Simulation summary

| crystal | symmetry | functional | remark | result |
|---|---|---|---|---|
| InGaAsSb | R3m | PBEsol | - | electronic DOS in a window of about ±0.2 eV centered on the Fermi energy 0.060 states/eV per atom |
| CdHg3ZnS5 | R3m | BEEF-vdW | - | mean atomic volume 26 Å³ per atom |
| LiTaPtCd | F-43m | HSE12s | - | theoretical minimum direct energy gap 1.511 eV |
| MgYPt2 | Fm-3m | HISS | without LO-TO splitting | maximum zone-center phonon frequency (no LO-TO splitting) 243 cm⁻¹ |
| AgGaGeO4 | I-4 | PBEsol | without LO-TO splitting | maximum zone-center phonon frequency (no LO-TO splitting) 806 cm⁻¹ |
| MgZr2Al | P4/mmm | r²SCAN | - | heat of formation -0.2 eV atom⁻¹ |
| Ta8SiC3 | P-3m1 | r²SCAN | - | electronic DOS in a window of about ±0.4 eV centered on the Fermi energy 0.342 states/eV per atom; max. Γ phonon freq. (computed cell) 619.9 cm⁻¹; E_mix (ref. Ta2C and Ta2Si, both P-3m1) 156.6 meV per atom |
| TlNaCu2Se2 | P-3m1 | WC | doubtful: it includes the strain energy of another functional's geometry | heat of formation -0.4 eV atom⁻¹ |